First-principles data

MACE-MPA-0 (machine-learned potential) predicts that Pd4GeSi3 (Pm, No. 6) (+1% [100] uniaxial strain) has an energy relative to the unstrained cell of 0.697 meV/atom and a uniaxial stress, positive in tension of 1.468 GPa.